Ba3Mg8Zn3 [Immm]; r²SCAN; states at the Fermi level 0.59 per eV per atom
Ba3Ag2In9 [Immm]; r²SCAN; states at the Fermi level 0.28 per eV per atom
ScHfTi [Cmcm]; r²SCAN; states at the Fermi level 0.88 per eV per atom
Cu2MnAlSe4 [I-42m]; r²SCAN; states at the Fermi level 0.41 per eV per atom
YRh5As2 [Immm]; r²SCAN; states at the Fermi level 0.63 per eV per atom
Pr4Ni7In8 [Cmmm]; r²SCAN; states at the Fermi level 0.51 per eV per atom
Ir2InB2 [Fddd]; r²SCAN; states at the Fermi level 0.18 per eV per atom
Ti2TaSn [Cmcm]; r²SCAN; states at the Fermi level 0.86 per eV per atom
BaPd4F12 [Im-3m]; r²SCAN; states at the Fermi level 0.14 per eV per atom
Ca2Ir2Si [C2/c]; r²SCAN; states at the Fermi level 0.23 per eV per atom
MnCo4Al3 [Pmmm]; r²SCAN; states at the Fermi level 0.33 per eV per atom
Y3IrCu3 [C2/m]; r²SCAN; states at the Fermi level 0.59 per eV per atom
LiPuZrSe4 [Imma]; r2SCAN+rVV10; states at the Fermi level 0.031 per eV per atom
Pd3Bi2As2 [P21/c]; r²SCAN; states at the Fermi level 0.50 per eV per atom
PaFe2B6 [Immm]; r²SCAN; states at the Fermi level 0.32 per eV per atom
VRu2Rh8 [C2/m]; r²SCAN; states at the Fermi level 1.02 per eV per atom
BaAuBi3 [Pmn21]; r2SCAN+rVV10; states at the Fermi level 0.41 per eV per atom
Fe2Ni3 [Fdd2]; r²SCAN; states at the Fermi level 0.60 per eV per atom
Ca6MgAl [I4/mmm]; r²SCAN; states at the Fermi level 0.80 per eV per atom
Hf5Co4Pt [P4/mmm]; r²SCAN; states at the Fermi level 0.55 per eV per atom
PdAuSe4 [C2/m]; r²SCAN; states at the Fermi level 0.35 per eV per atom
Mg3ZrCu4 [R-3m]; r²SCAN; states at the Fermi level 0.40 per eV per atom
BaMg2Ag2 [I4/mmm]; r²SCAN; states at the Fermi level 0.44 per eV per atom
ScHfIr6 [P4/mmm]; r²SCAN; states at the Fermi level 0.99 per eV per atom